At the r2SCAN level, TiNi14Zn (P4/mmm) shows a magnetization of 0.51 T and a spin polarization at the Fermi level of -72 %.
According to r2SCAN+rVV10, La$_{3}$SbP (Pnma) has a magnetization of 0.070 T and a spin polarization at the Fermi level of -7 %.
According to r2SCAN, NpBa$_{2}$F$_{8}$ (C2/m) has a magnetization of 0.20 T.
At the r2SCAN level, Rb2PaIr3O12 (R-3m) shows a magnetization of 0.021 T and a spin polarization at the Fermi level of -8 %.